According to HSE06, interstitial H in the Si4O5N2/Si(001) interface region (4.3 Å from interface 1 in a-Si4O5N2, bonded to 1 N for q = +1 and to 1 Si for q = -1) (remark: one site in one model; shallow levels aren't counted) has a stable charge with the Fermi level at the VBM of Si of 1 e and a stable charge with the Fermi level at the CBM of Si of -1 e.
According to HSE06, interstitial H near the interfaces of the Hf0.5Zr0.5O2/SiO2 stack on Si(001) (2.8 Å into the amorphous SiO2 from interface 3, the second interface of SiO2 with Hf0.5Zr0.5O2, bonded to 1 O at charge +1, bonded to 1 Hf at charge -1) (remark: one site in one model; shallow levels aren't counted) has a stable charge with the Fermi level at the VBM of Si of 1 e and a stable charge with the Fermi level at the CBM of Si of -1 e.
At the HISS level, a Si dangling bond (backed by three Si) near the interface of SiO2 on Si(001) under 1.5% biaxial compression (0.9 Å into the Si from interface 2) (remark: one site in one model; shallow levels aren't counted) shows a stable charge with the Fermi level at the VBM of Si of 0.00 e and a stable charge with the Fermi level at the CBM of Si of -1 e.
According to TASK, an O vacancy near an interface of the HfO2/SiO2/Si(001) stack (0.1 Å into the amorphous SiO2 from interface 2, the first interface of SiO2 with HfO2, at a site bonded to 2 Hf + 1 Si) (remark: one site in one model; shallow levels aren't counted) has a stable charge with the Fermi level at the VBM of Si of 2 e and a stable charge with the Fermi level at the CBM of Si of 0.00 e.